crystal  space group  theory  directionally averaged hole effective mass (harmonic mean) [mₑ]
K₂Au₂Se₃S  No. 38  optB88-vdW  1.768